N_O defect near the interface between amorphous HfO2 and the amorphous InGaZn4O7 beneath it, in the amorphous InGaZn4O7, 2.7 Å away from interface 1 by DFT (r2SCAN) (remark: one site in one model; shallow levels aren't counted; includes a wider rearrangement of the stack; a more oxidized form may be more stable; its depth differs with its charge) => energetically favored charge state with the Fermi level at the top of the valence band of amorphous InGaZn4O7 5 e
N_O defect near the interface between amorphous Al2O3 and the amorphous InGaZn4O7 beneath it, at a depth of 2.3 Å in amorphous Al2O3 from interface 1, 4-fold coordinated by Al by hybrid DFT (HSE06) (remark: one site in one model; shallow levels aren't counted; includes a wider rearrangement of the stack; a more oxidized form may be more stable) => energetically favored charge state with the Fermi level at the top of the valence band of amorphous InGaZn4O7 5 e, stable charge q with the Fermi energy at the amorphous InGaZn4O7 conduction-band edge -1 e